Simulation summary

ZrTi3O8 in I-42m by DFT (PBE) (remark: doubtful) -> conduction-band effective mass 1.18 mₑ
In5GaSe6 in Cm by PBE+D3(BJ) -> conduction-band effective mass 0.07 mₑ
Al7GaTe3Se3S2 in Pm by PBE+D4 -> conduction-band effective mass 0.57 mₑ
As2SSeBr2 in P21/m by r2SCAN+D3(BJ)-ATM -> conduction-band effective mass 0.37 mₑ
PbSe, sheet by DFT (PBE) -> conduction-band effective mass 0.13 mₑ
Zn4SiGe3N8 in P1 by PBE+D3(BJ) -> conduction-band effective mass 0.24 mₑ
HfZrTiS6 in R3, ultrathin sheet, thickness 1 layer by PBE+D3(BJ) -> conduction-band effective mass 0.50 mₑ
ZrGe2O6 in C222 by DFT (PBEsol) -> conduction-band effective mass 0.84 mₑ
Sc2GaAlO6 in R3 by DFT (PBE) -> conduction-band effective mass 0.54 mₑ
WMoSTe3 in Pm by DFT-LDA -> conduction-band effective mass 0.60 mₑ
BiSbSeTe2 in R3m, ultrathin sheet, 2-layer-thick film by r2SCAN+rVV10 -> conduction-band effective mass 0.13 mₑ
PbF4 in I4/mmm, sheet, 2 layers by PBE+D3(BJ) -> conduction-band effective mass 0.90 mₑ
Hf2ZrSnO8 in Pmmm by r2SCAN+rVV10 -> conduction-band effective mass 0.44 mₑ
Sn4S3Se5 in Pm by rev-vdW-DF2 -> conduction-band effective mass 0.28 mₑ
In3Al2P3As2 in R3m by DFT (PBEsol) -> conduction-band effective mass 0.07 mₑ
Cr2ICl2Br3, ultrathin sheet by DFT-LDA -> conduction-band effective mass 2.08 mₑ
BiSbTe3 in R3m, ultrathin sheet, 2-layer-thick film by PBE+D3(BJ) -> conduction-band effective mass 0.09 mₑ
SnSiO4 in P21 by PW91 -> conduction-band effective mass 0.60 mₑ
Al4GeO8 in C2/m by DFT (PBE) -> conduction-band effective mass 0.41 mₑ
Zr2O2STe in P21 by DFT-LDA -> conduction-band effective mass 0.91 mₑ
InGaAlP3 in P3m1 by WC -> conduction-band effective mass 0.11 mₑ
Cu2ClBr in Pmc21 by DFT-LDA -> conduction-band effective mass 0.14 mₑ
2H-WSSe, ultrathin sheet, 3-layer-thick film by DFT (r2SCAN) -> conduction-band effective mass 0.33 mₑ
HgZn7Se8 in Pm by GLLB-SC -> conduction-band effective mass 0.10 mₑ
InGaSe2 in P-3m1 by PBE+D3(BJ) -> conduction-band effective mass 0.08 mₑ
MgGeTi2O6 in R3 by rev-vdW-DF2 -> conduction-band effective mass 2.60 mₑ
Al5InGa2P6As2 in P1 by DFT (r2SCAN) (remark: doubtful) -> conduction-band effective mass 0.33 mₑ
Sn2ZnO3 in P21/m by PBE+D3 -> conduction-band effective mass 0.34 mₑ
Cd3ZnSe4 in Pmm2 by DFT (PBE) -> conduction-band effective mass 0.06 mₑ
CdZnAsPS6 in P1 by rev-vdW-DF2 -> conduction-band effective mass 0.26 mₑ
GaAl4Sb5 in Imm2 by DFT (r2SCAN) -> conduction-band effective mass 0.18 mₑ
ZrSeS, ultrathin sheet by DFT (PBE) -> conduction-band effective mass 0.38 mₑ